{"formula": "BiSbSc2Te6", "sg": "Pm, #6", "case": "isolated sheet, 2 layers", "xc": "HSE06+D3", "computed smallest direct gap [eV]": 0.310}
{"formula": "CaGa2As2O7", "sg": "R32", "case": "neutral As vacancy, 36-atom cell, from the pure elements", "xc": "r2SCAN", "formation energy [eV]": 7.92}
{"formula": "GaO8RuSr4", "sg": "Cmmm, #65", "xc": "HSE06", "remark": "not the ground state", "formation energy [eV per atom]": -2.34}
{"formula": "C2N2NiS2", "sg": "C2/m, #12", "xc": "mBJ", "net magnetic moment [μB per atom]": 0.29}
{"formula": "Hf3ZrRh2", "sg": "P4mm", "case": "Ti substituting for Hf (next to 5 Hf, 4 Rh and 4 Zr), 1 in 12", "xc": "PBEsol", "density of states within about 0.4 eV of the Fermi level [states/eV per atom]": 0.784}
{"formula": "(110)-oriented Ag3RbTe2 surface", "sg": "C2/m, #12", "case": "8.7 Å film", "xc": "HISS+SOC", "ionization potential [eV]": 4.27}
{"formula": "SeTe2Zn3", "sg": "Pmm2, #25", "case": "antimony incorporated on the tellurium sublattice (site 2 of 3), 1 in 8", "xc": "HSE06", "remark": "doubtful: it includes the strain energy of another functional's geometry", "substitution energy [eV]": 1.93}
{"formula": "(001)-oriented GeNbTa surface", "sg": "Pnma, #62", "case": "16.9 Å film", "xc": "r2SCAN+SOC", "density of states within about 0.2 eV of the Fermi level [states/eV per atom]": 0.470}
{"formula": "(010)-oriented Al2As2GaP surface", "sg": "Imm2, #44", "case": "17.8 Å film", "xc": "PBEsol", "electron affinity [eV]": 4.38}
{"formula": "CoB", "sg": "Pnma", "xc": "MVS", "density of states within about 0.2 eV of the Fermi level [states/eV per atom]": 0.196}
{"formula": "vanadium disilicide (VSi2)", "sg": "P3_212, #153", "case": "zinc incorporated on the silicon sublattice, 1 in 18", "xc": "r2SCAN", "substitution energy [eV]": 0.97}
{"formula": "TiGe", "case": "(001) film, about 9 Å thick, with Zr for the outermost Ti", "xc": "WC", "density of states within about 0.2 eV of the Fermi level [states/eV per atom]": 0.379}